Simulation summary

compound  case  theory  remark  Cartesian force constant between the bond's two atoms (along the bond) [eV/Å²]
AlN(10-10), with one NH2 on each top Al and one H on each top N  band of the Al-N stretch of NH2 bonded to Al (one mode per cell) at the reacting site after the step N-H* + Hf(NEtMe)4 → N-Hf(NEtMe)3* + HNEtMe, 0.9 nm² cell  r2SCAN+rVV10  noisy force constants; the product may have lower forms  15.8
bare InAs(110)  band of the In-Cl stretch of Cl bonded to In (one mode per cell) at the reacting site after the step HfCl4 → HfCl3* + Cl*, 1.6 nm² cell  r2SCAN+rVV10  noisy force constants; the product may have lower forms  9.1
a-InGaZnO4 with 6.9 surface OH sites per nm²  band of the O-H stretch of OH bonded to Al and Zn (one mode per cell) at the reacting site after the step O-AlCl2* + H2O → O-AlCl(OH)* + HCl (earlier: AlCl3 monomer binds at O-H and loses Cl as HCl), cell covering 1.2 square nanometres  r2SCAN+rVV10  one small patch, and a learned potential made the glass; noisy force constants; the product may have lower forms  49.9